Si(100) 2×1 with both atoms of every dimer bearing one H, etch step H2O2(g) → H2O (near the surface, with no covalent bond to it) + O (on its neighbour Si and the site's own Si), with the surface's Si-Si (the named bond) parted (the first reaction of H2O2 near the Si-Si back bond of (*Si)2Si(OH)2; once the site has reacted with 1 H2O), 1.18 nm² surface cell
functional: transition-state theory on HSE06-D3(BJ)//r2SCAN+rVV10 with a CCSD(T) cluster correction
remark: r2SCAN+rVV10 missed its lab check on barriers; another bond may react more easily
log10 of the rate of crossing the barrier in s⁻¹ (from the gas at 1 Torr, per free site, 25 °C): -8.0
log10 of the rate of crossing the barrier in s⁻¹ (from the gas at 1 Torr, per free site, 250 °C): -4.1
log10 of the rate of crossing the barrier in s⁻¹ (from the gas at 1 Torr, per free site, 600 °C): -1.8
log10 of the rate constant of crossing the barrier in s⁻¹ (from the adsorbed state, 25 °C): -4.8
log10 of the rate constant of crossing the barrier in s⁻¹ (from the adsorbed state, 250 °C): 2.5
log10 of the rate constant of crossing the barrier in s⁻¹ (from the adsorbed state, 600 °C): 6.5

SiO2(101) surface (α-cristobalite) bearing 4.9 OH/nm² as single silanols, reaction O-H* + SiMe3Cl → O-SiMe2Cl* + CH4 (first ligand exchange), 1.63 nm² surface cell
functional: transition-state theory on ωB97M-V//r2SCAN+rVV10
remark: r2SCAN+rVV10 missed its lab check on barriers; a lower path may exist; other bonds change too
log10 of the rate of crossing the barrier in s⁻¹ (from the gas at 1 Torr, per free site, 100 °C): -18.9
log10 of the rate of crossing the barrier in s⁻¹ (from the gas at 1 Torr, per free site, 200 °C): -14.8
log10 of the rate of crossing the barrier in s⁻¹ (from the gas at 1 Torr, per free site, 300 °C): -12.1
log10 of the rate of crossing the barrier in s⁻¹ (from the gas at 1 Torr, per free site, 400 °C): -10.2
log10 of the rate constant of crossing the barrier in s⁻¹ (from the adsorbed state, 100 °C): -13.8
log10 of the rate constant of crossing the barrier in s⁻¹ (from the adsorbed state, 200 °C): -8.4